Computed values

Crystal; Symmetry; System; Theory; Remark; me* [mₑ]
C4H8Cl2N8Zn; P21/c; at 1.5 GPa; PBEsol+D3; -; 2.26
hafnium titanate (HfTiO4); Pm, No. 6; on the lattice of HfZrO4; HSEsol; doubtful; 2.28
HfZrS3Se; Pm, No. 6; -; HSE06+D3(BJ); -; 0.56
CoRh3As4S4; R3; -; DFT (PBEsol); -; 0.51
COSe; R3m; +4.5% biaxial strain in the (10-10) plane, other dimensions held; DFT-LDA; -; 1.26
HgAlInS2Te2; C2, No. 5; -; DFT (PBEsol); doubtful; 0.14
CsScH2P2O8; P2_1/c, No. 14; +4.5% uniaxial strain along [100], other dimensions held; r2SCAN+D3(BJ); -; 4.72
C17H22B10; P-1, No. 2; at 2 GPa; rVV10; doubtful: the cell isn't fully relaxed; 3.45
C6H8B2O4; P-1, No. 2; -1.2% biaxial strain in the (010) plane; r2SCAN+D3(BJ); -; 1.36
C6H12N3OP; R3m, No. 160; at 2 GPa; HSE06+D3; -; 0.94
Au2Al2SeS3; C2, No. 5; on the lattice of Ag2Al2SeS3; PBEsol+D3; -; 0.28
C12H8AgN5O3; C2; -; r2SCAN+D3(BJ); -; 2.52